DFT results

Compound  Symmetry  Functional  Largest atomic magnetic moment [μ_B]  Volume magnetization μ$_{0M}$ [T]  Modulus of the electron spin polarization P(E$_{F}$) [%]  Energetic preference for ferromagnetism over the lowest-lying alternative ordering [meV per magnetic atom]
YMo$_{2}$Fe$_{5}$Co$_{5}$  No. 2  DFT (r2SCAN)  2.95  1.35  22  47
CoRh4  R-3m  DFT (r2SCAN)  2.16  0.42  17  8